Computed values

orthorhombic B3NP2 (Imm2), uniaxial [001] strain of +3.6%
functional: DFT (r2SCAN)
unit cell dimension a: 2.993 Å
lattice parameter b: 8.977 Å
c-axis length: 4.397 Å
density: 3.047 g/cm3
mean nearest-neighbour (NN) spacing: 1.737 Å
smallest first-neighbour distance of phosphorus: 1.942 Å

monoclinic BaInAu2Zn2 (C2/m)
functional: DFT (r2SCAN)
unit cell dimension a: 7.846 Å
lattice parameter b: 4.514 Å
c-axis length: 7.813 Å
density: 9.324 g/cm3
mean nearest-neighbour (NN) spacing: 2.829 Å
average distance from In to its 12 nearest neighbors: 2.997 Å

ZrSe2Br2 (C2/m), -1.2% biaxial strain in the (001) plane
functional: HSE06+D3
unit cell dimension a: 6.703 Å
lattice parameter b: 12.28 Å
c-axis length: 7.285 Å
density: 4.864 g/cm3
mean nearest-neighbour (NN) spacing: 2.545 Å
smallest first-neighbour distance of zirconium: 2.703 Å

orthorhombic AlB2N3 (Cmc21), under 4 GPa pressure
functional: DFT (r2SCAN)
unit cell dimension a: 2.711 Å
lattice parameter b: 14.57 Å
c-axis length: 4.337 Å
density: 3.515 g/cm3
mean nearest-neighbour (NN) spacing: 1.604 Å
smallest first-neighbour distance of boron: 1.554 Å